Simulation summary

| formula | symmetry | case | functional | remark | result |
|---|---|---|---|---|---|
| regular Si-Si bond near the SiO2/Si0.75Ge0.25(001) interface with Si0.75Ge0.25 strained to Si | - | 1.6 Å from interface 1 on the Si0.75Ge0.25 side, at a site with 1 O and 3 Si nearest neighbours | HSE06 | one site in one model; one charge is only metastable; this method missed its lab check; includes rebonding | mass-weighted displacement ΔQ between the charge states (+2/0) 13.2 amu^½ Å |
| unsupported 8-cation-layer (110) slab cleaved from ferroelectric o-ZrO2 (Pca21) | - | polarization axis c, +3% applied biaxial strain, adsorbate-free | r2SCAN+rVV10 | not checked against measurements | effective coordination number in cation layer 1 (counted from the surface, mean of both faces) 5.0; effective coordination number in cation layer 2 (counted from the surface, mean of both faces) 6.3; effective coordination number in cation layer 3 (counted from the surface, mean of both faces) 6.6; effective coordination number in cation layer 4 (counted from the surface, mean of both faces) 6.5 |
| Ag substituting for Ru at the Σ5 (310)[001] symmetric tilt grain boundary in CsCl-type RuAl | - | 1.18 solute atoms per nm² | r2SCAN | not checked against measurements; the solute's site lies off the boundary plane | segregation energy from the same sort of site in bulk RuAl (negative if bound) (most stable site) -0.02 eV |
| reaction Rh(Me-amd)(CO)2(g) → Rh(s) + CH3NC(CH3)NCH2(g) + 2 CO(g) + 1/2 H2(g) | - | Me-amd: N,N'-dimethylacetamidinate | CCSD(T) with measured sublimation enthalpies | - | reaction enthalpy at 298 K 1.55 eV |
| gaseous AlH3 | - | name: aluminium trihydride | ωB97M-V//ωB97X-D3(BJ) | - | change in the cation's energy on relaxing from the neutral's geometry -0.88 eV; change in the anion's energy on relaxing from the neutral's geometry -0.10 eV |
| clean Cu(111) surface | - | tetrakis(dimethylamido)hafnium adsorbed on a full inhibitor layer of butylamine (bound by BuNH2 → C4H10N* + ½ H2; 6.1 per nm²), surface cell area 1.48 nm² | r2SCAN+rVV10 | not checked against measurements | molecular adsorption energy (negative if bound) -0.48 eV |
| MnP-type rhodium germanide | - | r²SCAN geometry, b < a < c setting | PBEsol | - | mean Fermi velocity 4.50 ×10⁵ m/s |
| H⁻ + CHClCH⁺ (rearranged) ion-pair channel of gas-phase C2H3Cl under electron impact | - | parent molecule: chloroethylene | B2GP-PLYP-D3(BJ)//ωB97X-D3(BJ) | not checked against measurements | thermochemical threshold energy at 0 K 12.15 eV |
| Si (silicon) | Fd-3m | ordered Bi-for-Si substitution (1 per 16 Si sites), cell formula Si15Bi, SG F-43m, charge 0, tensile axis [111], other σ_ij = 0 | r2SCAN | - | distance between the Si-Si neighbours that the load stretches most (at 0% tensile strain) 2.382 Å; distance between the Si-Si neighbours that the load stretches most (at 1% tensile strain) 2.396 Å; distance between the Si-Si neighbours that the load stretches most (at 2.5% tensile strain) 2.419 Å; distance between the Si-Si neighbours that the load stretches most (at 5% tensile strain) 2.466 Å; distance between the Si-Si neighbours that the load stretches most (at 7.5% tensile strain) 2.525 Å; distance between the Si-Si neighbours that the load stretches most (at 10% tensile strain) 2.593 Å |
| wurtzite-structure AlN containing 4.17 at.% magnesium and 4.17 at.% titanium relative to total cations | - | cell and ions relaxed to zero stress, single Al44Mg2Ti2N48 SQS cell | HSE06 | the same calculation in r2SCAN+rVV10 missed its lab check | optical permittivity perpendicular to c 4.27; optical permittivity along c 4.48 |
| Al-for-S substitution in a freestanding 2H-phase WS2 monolayer | - | - | HSE06 | a lower bound, as the guest's own compounds aren't counted; not checked against measurements | formation energy when neutral (W-rich, with Al from fcc Al) 2.79 eV; formation energy when neutral (S-rich, with Al from fcc Al) 4.16 eV |
| amorphous In-Ga-Zn oxide (In:Ga:Zn = 1:3:2) | - | Ga atom (with a share of the trapped electrons; neighbours O at 1.84, 1.96 and 2.03 Å; nearest metal Zn at 2.53 Å; 1.61 Å from the defect) at an O vacancy (charge 0; the missing O was bonded to 1 In, 1 Ga and 1 Zn; nearest metals Zn at 1.5 Å, Ga at 1.6 Å, In at 2.5 Å, Ga at 3.1 Å and Ga at 3.1 Å) | r2SCAN | a learned potential made the glass | gain of s electrons in the atom's sphere (relative to the same atom without the defect) 0.13 |
| the aqueous conversion of [MoO2(C6H5O)(OH)(H2O)2] (distorted octahedral, singlet, ligand bound by 1 phenolic O) to [MoO2(C6H6O)(OH)2] (trigonal bipyramidal, singlet, ligand bound by 1 phenolic OH) | - | balanced by liquid water; ligand, in any protonation state: phenolate | LC-ωPBE-D3(BJ)/SMD//B3LYP-D4 with no outer waters | not checked against measurements | standard Gibbs energy change at 25 °C 1.1 kJ/mol |
| 180° domain wall on the (10-10) plane in wurtzite InN | - | zigzag polarity-inversion boundary (IDB*), +2% strain along both axes perpendicular to the polar axis | r2SCAN | not checked against measurements; one structure has almost no gap | wall energy 185.4 mJ/m²; barrier for the whole wall to move one step 281.7 mJ/m² |
| amorphous MoO3 with 4.1 OH per nm² (a model of molybdenum's native oxide) | - | aniline adsorbed, 1.46 nm² cell, gas at 10 Pa | transition-state theory on r2SCAN+rVV10 | not checked against measurements; an electron probably moves on adsorption; one patch of a glass that a learned potential made; the adsorbed molecule is an ion | log10 of the equilibrium fractional coverage by the intact molecule, ignoring reactions (250 °C) -2.3 |
| the first transition state in the aqueous oxidation of the Si-Si bond of Si(SiH3)2(OH)-SiH3 (a cluster model of silicon) by peracetic acid with HF | - | 3 further explicit waters, etchant at 1 mol/L, its parts already together, multistep oxidation; at this point: Si-O forms and H transfer | B3LYP-D4/C-PCM | - | Si-Si distance (bond to the leaving group) 2.360 Å; magnitude of the imaginary frequency 74 cm-1; Si-O distance (forming bond) 2.040 Å; angle between the forming bond and the bond to the leaving group 83 degrees |